First-principles data

* orthorhombic SrCaPb (Pnma), Na substitutional on Ca (Na(Ca)), doped with 12.5% sodium: HSE06 hybrid DFT calculated largest gap near EF 0.395 eV, calculated energy separation between the highest filled and lowest empty states 0.000 eV
* triclinic BaAg2SnSe3Te (P1): HSE06 hybrid DFT (remark: doubtful) calculated largest gap near EF 0.565 eV
* orthorhombic Gd3InO6 (Cmc21): HSE06 hybrid DFT calculated largest gap near EF 3.980 eV, calculated energy separation between the highest filled and lowest empty states 3.980 eV, max. atomic spin moment ms 6.941 μ_B
* rhombohedral NaIrS2 (R-3m), neutral Na on the Ir site (Na(Ir)), supercell of 28 atoms: HSE06 hybrid DFT calculated largest gap near EF 2.135 eV, calculated energy separation between the highest filled and lowest empty states 0.000 eV
* beta-cristobalite SiO2 (I-42d), Se substitutional on O (Se(O)), 1 out of 16: r2SCAN+D3(BJ)-ATM calculated largest gap near EF 4.807 eV, calculated energy separation between the highest filled and lowest empty states 4.807 eV; vs experimental value: undoped SiO2 (quartz, P3121): band gap 9.0 eV (approximate)
* orthorhombic ordered CdS0.625Se0.125Te0.25 (Pmm2), As substitutional on Te (As(Te)), 1 out of 4: HSE06 hybrid DFT (remark: doubtful) calculated largest gap near EF 0.494 eV, total spin moment ms of the cell 1 μ_B, max. atomic spin moment ms 0.378 μ_B
* rhombohedral KScSe2 (R-3m), neutral H interstitial (H(i)), supercell of 28 atoms: GGA-PBEsol calculated largest gap near EF 1.204 eV, calculated energy separation between the highest filled and lowest empty states 0.000 eV
* monoclinic ordered Cd2Sn0.5Ge0.5O4 (C2/m), neutral O vacancy (V(O)) (next to 3 Cd and 1 Sn), supercell of 28 atoms: HISS calculated largest gap near EF 1.499 eV, calculated energy separation between the highest filled and lowest empty states 1.499 eV
* ordered W0.2Mo0.8S0.8Se1.2, sheet: HSE06 hybrid DFT calculated largest gap near EF 1.972 eV, calculated energy separation between the highest filled and lowest empty states 1.972 eV
* Na2PbGeSe4 (Cm): HISS calculated largest gap near EF 2.481 eV, calculated energy separation between the highest filled and lowest empty states 2.481 eV
* trirutile Ta2VO6, Zr substitutional on Ta (Zr(Ta)), 1 out of 8: r2SCAN meta-GGA (remark: not the ground state) calculated largest gap near EF 0.496 eV, calculated energy separation between the highest filled and lowest empty states 0.000 eV
* rhombohedral LiNbO3 (R3c), As substitutional on Nb (As(Nb)), 1 out of 8: HSE06 hybrid DFT calculated largest gap near EF 4.411 eV, calculated energy separation between the highest filled and lowest empty states 4.411 eV; vs experimental value: undoped LiNbO3 (R3c): optical gap 3.78 eV
* SrAl4O7 (C2/c): PBEsol0 calculated largest gap near EF 6.306 eV, calculated energy separation between the highest filled and lowest empty states 6.306 eV; vs experimental value: SrAl4O7 (C2/c): optical gap 5.11 eV (powder, doped with 15% Dy3+, combustion synthesis, UV absorption)
* monoclinic ordered Cd0.125Hg0.875S0.5Se0.5 (Pm), neutral Hg vacancy (V(Hg)) (site 3 of 7), supercell of 32 atoms: HSE06 hybrid DFT calculated largest gap near EF 0.473 eV, calculated energy separation between the highest filled and lowest empty states 0.000 eV
* trigonal ordered Mg0.5Cd0.5Se (P3m1): M05 calculated largest gap near EF 3.275 eV, calculated energy separation between the highest filled and lowest empty states 3.275 eV
* Bi2Sb2S3Te3, neutral S vacancy (next to 1 Bi and 2 Sb) in a sheet, 20-atom cell: HSE06 hybrid DFT (remark: doubtful) calculated largest gap near EF 0.580 eV
* rhombohedral Ag2PbSnCl6 (R3), I substitutional on Cl (I(Cl)) (site 1 of 2), 1 out of 24: DD-r2SCANH calculated largest gap near EF 4.479 eV, calculated energy separation between the highest filled and lowest empty states 4.479 eV
* tetragonal ordered GaP0.25As0.5Sb0.25 (P-42m), N substitutional on As (N(As)), 1 out of 8: HSE06 hybrid DFT calculated largest gap near EF 0.493 eV, calculated energy separation between the highest filled and lowest empty states 0.493 eV
* Sn3Se3S, neutral Sn vacancy (V(Sn)) (next to 1 S and 3 Se) in a sheet, supercell of 28 atoms: HSE06 hybrid DFT calculated largest gap near EF 0.776 eV, calculated energy separation between the highest filled and lowest empty states 0.776 eV
* monoclinic PtGeS2Se (C2/m), neutral S on the Ge site (S(Ge)), supercell of 30 atoms: HSE03 calculated largest gap near EF 0.850 eV, calculated energy separation between the highest filled and lowest empty states 0.850 eV
* trigonal ordered Mg2Sn0.5Si0.5O4 (P3m1): HISS calculated largest gap near EF 5.877 eV, calculated energy separation between the highest filled and lowest empty states 5.877 eV
* γ-Si3N4, Nb substitutional on Si (Nb(Si)) (6-fold site), doped with 4.17% niobium: HSE06 hybrid DFT (remark: doubtful) calculated largest gap near EF 2.154 eV; vs experimental value: undoped Si3N4 (γ, spinel, Fd-3m): band gap 5.05 eV
* Mg6Nb4O15F (Cm): GW (G0W0@r2SCAN) (remark: doubtful) calculated largest gap near EF 3.140 eV
* orthorhombic MgPt3O6 (Cmmm), Li substitutional on Mg (Li(Mg)), 1 out of 4: AM05 calculated largest gap near EF 0.708 eV, calculated energy separation between the highest filled and lowest empty states 0.000 eV